Crystal	Symmetry	System	Method	Remark	Surface energy [J/m2]
(11-20) GaAlO3 surface	R3c, #161	-	r²SCAN	-	1.9
(2 0 1) lutetium disilicate surface	P43212, #96	-	r²SCAN	perhaps lowered by a distortion	1.5
Ca6TiO8	Fm-3m	(111) surface	r²SCAN	-	1.6
(1 0 1) Cs15NaPd8I16Cl32 surface	Cm, #8	-	r²SCAN	-	0.1
(2 1 1) Zn15SnTe16 surface	I-43m, #217	-	r2SCAN+rVV10	perhaps lowered by a distortion	0.5
Bi2Sn2O7	Cc	(101) surface	r²SCAN	may be polar	1.2
(0 1 1) Mg2In12Sn10PTe23 surface	Imm2, #44	-	r2SCAN+rVV10	-	0.4
W3BC	Cmcm	(001) surface	r²SCAN	-	3.0
(1 0 0) KLiBaSrH6 surface	F-43m, #216	-	r²SCAN	perhaps lowered by a distortion	0.3
(1 0 1) Li3In7P8 surface	I-4m2, #119	-	r2SCAN+rVV10	may be polar	0.8
(3 1 1) Mo4SiSe8 surface	F-43m, #216	-	r2SCAN+rVV10	-	0.8
(2 0 1) Tl2CuVSe4 surface	C2, #5	-	r2SCAN+rVV10	-	0.3
(1 1 0) cubic strontium zirconium oxide surface	-	-	r²SCAN	-	1.2
Nb10ZnAl4	P2/m	(201) surface	r²SCAN	-	2.3
Fe2Pd5	C2/c	(31-2) surface	r²SCAN	-	1.7
(0001) TaVHgC surface	P-3m1, #164	-	r²SCAN	-	0.7